First-principles data

## Mg2Si (space group No. 225), neutral antisite Mg on the Si sublattice (MgSi), 48-site supercell
LAK results
remark: doubtful: the moment doesn't fit the electron count, so bands are partly filled on this k-mesh
net magnetic moment of the simulation cell (spin only): 0.887 Bohr magnetons
largest single-site spin moment (m_max): 0.043 Bohr magnetons

## Mn2Fe9Co (space group No. 187)
DFT-PBEsol results
remark: not the ground state
C13: 137.9 GPa
C33: 598.9 GPa
C44: 171.0 GPa
largest single-site spin moment (m_max): 0.750 Bohr magnetons
VRH Poisson's ratio: 0.237

## Sc2Zr3TiNb2C8 (space group No. 12)
DFT-r2SCAN results
density of electronic states g(E) within roughly 0.4 eV on either side of the Fermi level: 0.167 states/eV per atom
energy of mixing ΔE_mix (reference states: ScZr2NbC4 and ScTi2NbC4, both in space group Imma): 16.67 meV per atom

## Pt2S2SeTe (space group No. 11), Cl-on-S substitution (ClS) (site 1 of 2), substitution level 1/8
r2SCAN+D3(BJ) results
ΔE_sub: 0.38 eV

## TlMo2O2Cl7 (space group No. 2), neutral antisite Tl on the Mo sublattice (TlMo) (5-fold site), 24-site supercell
DFT-HSE06 results
remark: doubtful
calculated largest gap near EF: 1.029 eV

## Sc4InAl3N8 (space group No. 160)
DFT-PBEsol results
compression modulus: 222 GPa

## Sc4As3Se (space group No. 221)
HSEsol results
calculated band gap Eg: 0.00 eV

## LaCrP2O8 (space group No. 147), neutral antisite Cr on the P sublattice (CrP), relative to the pure elements, supercell of 36 atoms
DFT-HSE06 results
remark: doubtful: it includes the strain energy of another functional's geometry
defect formation enthalpy ΔHf: 4.04 eV

## ZrRuIn(110) surface (space group No. 63), 8.1 Å thick layer
DFT-PBEsol results
WF: 3.40 eV

## Sc6PtSe2(10-10) surface (space group No. 189), 12.9 Å thick layer
HSE12s results
calculated band gap Eg: 0.00 eV

## TiV2N (space group No. 129)
PBEsol+DMFT results
maximum long-time d-shell magnetic moment in the paramagnetic phase: 0.338 Bohr magnetons
maximum short-time (τ = 0) d-shell moment: 1.914 Bohr magnetons
quasiparticle mass enhancement: 1.336

## Na3Li2RuO4 (space group No. 5)
DFT-PBEsol results
remark: doubtful: the cell and its end members may not have kept one structure
energy of mixing ΔE_mix (reference states: Li5RuO4 and Na5RuO4, both in space group C2/m): 60.34 meV per atom

## Co3Pt5 (space group No. 123)
r2SCAN+SOC results
density of electronic states g(E) within roughly 0.2 eV on either side of the Fermi level: 0.783 states/eV per atom
largest single-site spin moment (m_max): 2.168 Bohr magnetons
magnitude of the largest atomic orbital magnetic moment: 0.083 Bohr magnetons

## HfZr3Ti4N4 (space group No. 6), O-on-N substitution (ON) (next to 5 Ti and 1 Zr), substitution level 1/8
DFT-HSE06 results
density of electronic states g(E) within roughly 0.4 eV on either side of the Fermi level: 0.352 states/eV per atom

## ordered Mg0.2Cd0.8S (space group No. 119)
mBEEF results
me*: 0.22 m₀

## Ti2Al2Hf2C5 (space group No. 166), B-on-C substitution (BC) (5-fold site), substitution level 1/15
DFT-PBEsol results
density of electronic states g(E) within roughly 0.4 eV on either side of the Fermi level: 0.192 states/eV per atom